First-principles data

We ran r2SCAN+rVV10 on BaSrAu in I4mm and found that its geometric thickness of one layer (without vdW radii) is 3.68 Å, its layer strain upon isolation from the bulk is -1.0 %, its stacking period per layer in the parent crystal is 7.31 Å and its min. interlayer contact length is 4.58 Å. When YSeCl in Pmmn is calculated with r2SCAN+rVV10, the geometric thickness of one layer (without vdW radii) is 5.80 Å, the stacking period per layer in the parent crystal is 7.55 Å and the min. interlayer contact length is 3.79 Å. We ran r2SCAN+rVV10 on MnRuSe2 in P-4m2 and found that its geometric thickness of one layer (without vdW radii) is 3.08 Å, its layer strain upon isolation from the bulk is 0.0 %, its stacking period per layer in the parent crystal is 5.62 Å and its min. interlayer contact length is 3.71 Å. When ScGeTe3 in P21/m is calculated with r2SCAN+rVV10, the geometric thickness of one layer (without vdW radii) is 7.01 Å, the stacking period per layer in the parent crystal is 10.26 Å and the min. interlayer contact length is 3.90 Å. We ran r2SCAN+rVV10 on palladium(II) fluoride in P21/c and found that its geometric thickness of one layer (without vdW radii) is 1.81 Å, its stacking period per layer in the parent crystal is 3.69 Å and its min. interlayer contact length is 2.76 Å. We ran r2SCAN+rVV10 on LiAu2F8 in C2/m and found that its geometric thickness of one layer (without vdW radii) is 2.82 Å, its stacking period per layer in the parent crystal is 4.82 Å and its min. interlayer contact length is 2.57 Å. We ran r2SCAN+rVV10 on NiGeS3 in Amm2 and found that its geometric thickness of one layer (without vdW radii) is 2.91 Å, its layer strain upon isolation from the bulk is 0.0 %, its stacking period per layer in the parent crystal is 5.99 Å and its min. interlayer contact length is 3.36 Å. We ran r2SCAN+rVV10 on TlCaSCl in R3m and found that its geometric thickness of one layer (without vdW radii) is 4.80 Å, its layer strain upon isolation from the bulk is -0.3 %, its stacking period per layer in the parent crystal is 7.77 Å and its min. interlayer contact length is 3.69 Å.